Computed values

the fluorine-on-oxygen substitutional defect in amorphous indium-gallium-zinc oxide (In:Ga:Zn molar ratio of 2:1:2) (site average) was studied in DD-PBE0 (remark: a learned potential made the glass; not checked against measurements; some of the neutral vacancies are shallow in r2SCAN, and may ionise in a larger cell), where its Fermi level, counted upwards from the conduction band minimum, at which the ion takes two electrons and parts into a neutral O vacancy and a distant ion (charge +1) equals 0.40 eV.

F on O's site in amorphous Ga-Zn oxide (Ga:Zn = 1:1) (at an O site originally bonded to Ga at 1.91 Å, Zn at 1.98 Å, Zn at 2.00 Å, Zn at 2.02 Å) was studied in DD-PBE0 (remark: a learned potential made the glass; not checked against measurements; one site in one model), where its Fermi level, counted upwards from the conduction band minimum, at which the ion takes two electrons and parts into a neutral O vacancy and a distant ion (charge +1) equals 0.27 eV.

Within HSE06, F on O's site in amorphous In-Ga-Zn oxide (In:Ga:Zn = 5:1:6) (at an O site originally bonded to Zn at 1.97 Å, In at 2.05 Å, In at 2.12 Å, Zn at 2.33 Å) (remark: a learned potential made the glass; not checked against measurements; one site in one model; includes a lasting rearrangement of the glass) is found to have a Fermi level, counted upwards from the conduction band minimum, at which the ion takes two electrons and parts into a neutral O vacancy and a distant ion (charge +1) of 0.41 eV.

amorphous InGaZnO<sub>4</sub> (quenching rate = 3 K/ps) with one O atom replaced by F (at an O site with original Ga–O bond lengths of 1.89, 1.89 and 1.92 Å) was studied in HSE06 (remark: a learned potential made the glass; not checked against measurements; one site in one model; includes a lasting rearrangement of the glass), where its Fermi level, counted upwards from the conduction band minimum, at which the ion takes two electrons and parts into a neutral O vacancy and a distant ion (charge +1) equals 0.95 eV.

Within HSE06, F on O's site in amorphous In-Ga-Zn oxide (In:Ga:Zn = 1:4:1) (mean over 3 sites with 1 In + 2 Ga around the replaced O) (remark: a learned potential made the glass; not checked against measurements; some of the neutral vacancies are shallow in r2SCAN, and may ionise in a larger cell) is found to have a Fermi level, counted upwards from the conduction band minimum, at which the ion takes two electrons and parts into a neutral O vacancy and a distant ion (charge +1) of 0.57 eV.

Within HSE06, F on O's site in amorphous Ga-Zn oxide (Ga:Zn = 2:1) (at an O site originally bonded to Ga at 1.86 Å, Ga at 1.92 Å, Ga at 2.02 Å) (remark: a learned potential made the glass; not checked against measurements; one site in one model) is found to have a Fermi level, counted upwards from the conduction band minimum, at which the ion takes two electrons and parts into a neutral O vacancy and a distant ion (charge +1) of 0.30 eV.

Within r2SCAN, the fluorine-on-oxygen substitutional defect in amorphous indium-gallium-zinc oxide (In:Ga:Zn molar ratio of 4:1:1) (site average) (remark: a learned potential made the glass; not checked against measurements; the sites that gave a value needn't be typical; some of the neutral vacancies are shallow in r2SCAN, and may ionise in a larger cell) is found to have a Fermi level, counted upwards from the conduction band minimum, at which the ion takes two electrons and parts into a neutral O vacancy and a distant ion (charge +1) of 1.01 eV.

Within HSE06 (relaxed in HSE06), the fluorine-on-oxygen substitutional defect in amorphous indium-gallium-zinc oxide (In:Ga:Zn molar ratio of 10:1:1) (O site with Ga–O = 1.84 Å and In–O = 2.04, 2.14 Å before defect formation) (remark: a learned potential made the glass; not checked against measurements; one site in one model) is found to have a Fermi level, counted upwards from the conduction band minimum, at which the ion takes two electrons and parts into a neutral O vacancy and a distant ion (charge +1) of 0.42 eV.

Within DD-PBE0, chlorine substituting for oxygen in amorphous indium gallium oxide with In:Ga = 1:2 (at an O site originally bonded to Ga at 1.79 Å, Ga at 1.83 Å) (remark: a learned potential made the glass; not checked against measurements; one site in one model) is found to have a Fermi level, counted upwards from the conduction band minimum, at which the ion takes two electrons and parts into a neutral O vacancy and a distant ion (charge +1) of -0.61 eV.

Within HSE06, the chlorine-on-oxygen substitutional defect in amorphous indium-gallium-zinc oxide (In:Ga:Zn molar ratio of 2:1:1) (on the site of a host O formerly bound to In (2.10 Å), In (2.17 Å), In (2.19 Å) and In (2.38 Å)) (remark: a learned potential made the glass; not checked against measurements; one site in one model; may include the glass's own relaxation) is found to have a Fermi level, counted upwards from the conduction band minimum, at which the ion takes two electrons and parts into a neutral O vacancy and a distant ion (charge +1) of 0.71 eV.

Within r2SCAN, the chlorine-on-oxygen substitutional defect in amorphous indium-gallium-zinc oxide (In:Ga:Zn molar ratio of 1:1:2) (oxygen site, nearest neighbors in the defect-free cell: Ga 1.90 Å, Zn 2.08 Å, In 2.09 Å, Zn 2.25 Å) (remark: a learned potential made the glass; not checked against measurements; one site in one model; a lower form exists; includes a lasting rearrangement of the glass) is found to have a Fermi level, counted upwards from the conduction band minimum, at which the ion takes two electrons and parts into a neutral O vacancy and a distant ion (charge +1) of 0.26 eV.

Within DD-PBE0, Cl on O's site in amorphous In-Zn oxide (In:Zn = 1:5) (mean over sites) (remark: a learned potential made the glass; not checked against measurements; the sites that gave a value needn't be typical; some of the neutral vacancies are shallow in r2SCAN, and may ionise in a larger cell) is found to have a Fermi level, counted upwards from the conduction band minimum, at which the ion takes two electrons and parts into a neutral O vacancy and a distant ion (charge +1) of 0.56 eV.